Calculated properties

CaAuBi (space group F-43m) was studied in r²SCAN+rVV10, where its net magnetic moment μ equals 0.00 Bohr magnetons per atom.
Na2EuSiO4 (space group No. 121) was studied in r²SCAN, where its net magnetic moment μ equals 0.88 Bohr magnetons per atom.
silver(I) hydrosulfide (space group No. 76) was studied in r²SCAN, where its net magnetic moment μ equals 0.00 Bohr magnetons per atom.
Within r²SCAN, Li2Fe2TeSe3 (space group No. 5) is found to have a net magnetic moment μ of 0.00 Bohr magnetons per atom.
Within r²SCAN+U, Cd2FeSbO6 (space group No. 146) is found to have a net magnetic moment μ of 0.00 Bohr magnetons per atom.
Within r²SCAN+rVV10, CoAlSb2Se6 (space group No. 26) is found to have a net magnetic moment μ of 0.00 Bohr magnetons per atom.
U2PdSb4 (space group No. 115) was studied in r²SCAN+rVV10, where its net magnetic moment μ equals 0.00 Bohr magnetons per atom.
Within PBE, Ti3Fe9Si4 (space group No. 221) is found to have a net magnetic moment μ of 0.25 Bohr magnetons per atom.
Within r²SCAN+rVV10, BaLaAuTe3 (space group No. 63) is found to have a net magnetic moment μ of 0.00 Bohr magnetons per atom.
Zr4PtSi4 (space group C2/m) was studied in r²SCAN, where its net magnetic moment μ equals 0.00 Bohr magnetons per atom.
BaGd3O4N (space group No. 36) was studied in PBE, where its net magnetic moment μ equals 0.00 Bohr magnetons per atom.
Within PBE, Nb5IrB2 (space group No. 140) is found to have a net magnetic moment μ of 0.00 Bohr magnetons per atom.
Within r²SCAN+rVV10, CsRbAu2Cl6 (space group No. 119) is found to have a net magnetic moment μ of 0.00 Bohr magnetons per atom.
Cs2BaBr4 (space group No. 122) was studied in PBE, where its net magnetic moment μ equals 0.00 Bohr magnetons per atom.
Within r²SCAN, B2TeO5 (space group C2) is found to have a net magnetic moment μ of 0.00 Bohr magnetons per atom.
Within r²SCAN+U, Tl2NiMnCl6 (space group No. 127) is found to have a net magnetic moment μ of 0.00 Bohr magnetons per atom.
Gd2O2Se (space group P-3m1) was studied in HSE06, where its net magnetic moment μ equals 0.00 Bohr magnetons per atom.
Within r²SCAN, AsO2F (space group No. 12) is found to have a net magnetic moment μ of 0.00 Bohr magnetons per atom.
rock-salt LaAs (space group Fm-3m) was studied in PBE, where its net magnetic moment μ equals 0.00 Bohr magnetons per atom.
Within r²SCAN+rVV10, Mn2Pb15Se3 (space group No. 166) (remark: the magnetic order is undecided) is found to have a net magnetic moment μ of 0.00 Bohr magnetons per atom.
CsAg3Se2 (space group No. 12) was studied in PBE, where its net magnetic moment μ equals 0.00 Bohr magnetons per atom.
Ni5Mn7F24 (space group No. 149) was studied in r²SCAN+U, where its net magnetic moment μ equals 0.69 Bohr magnetons per atom.
Within r²SCAN+U, MnFeO2 (space group No. 122) is found to have a net magnetic moment μ of 0.25 Bohr magnetons per atom.
Within r²SCAN, CsNaCuS3 (space group No. 5) is found to have a net magnetic moment μ of 0.00 Bohr magnetons per atom.
Lu5MoBi3 (space group No. 193) was studied in r²SCAN, where its net magnetic moment μ equals 0.08 Bohr magnetons per atom.
UCo2Si2 (space group No. 139) was studied in r²SCAN, where its net magnetic moment μ equals 0.07 Bohr magnetons per atom.
NaCuO2 (space group C2/m) was studied in PBE, where its net magnetic moment μ equals 0.00 Bohr magnetons per atom.
Mn2Fe5O12 (space group No. 1) was studied in r²SCAN+U, where its net magnetic moment μ equals 0.00 Bohr magnetons per atom.
Within PBE, DyBi2O4I (space group No. 123) (remark: 4f moments left out) is found to have a net magnetic moment μ of 0.00 Bohr magnetons per atom.
Within r²SCAN, SrMnSbAs (space group Pnma) is found to have a net magnetic moment μ of 0.00 Bohr magnetons per atom.
YCuTi2S6 (space group R-3) was studied in r²SCAN+rVV10, where its net magnetic moment μ equals 0.00 Bohr magnetons per atom.
AgTe (space group No. 61) was studied in PBE, where its net magnetic moment μ equals 0.00 Bohr magnetons per atom.